α-cristobalite SiO$_{2}$(101) surface with 4.9 single silanol groups per nm², band of the O-H stretch of weakly hydrogen-bonded OH bonded to Si (the lower in wavenumber of 2 such; one mode per cell) at the reacting site before the step O-H* + BCl3 → O-BCl2* + HCl, 1.6 nm² per periodic cell by DFT (PBEsol) (remark: such values missed their lab check in r2SCAN+rVV10) → wave number (harmonic) 3493 cm-1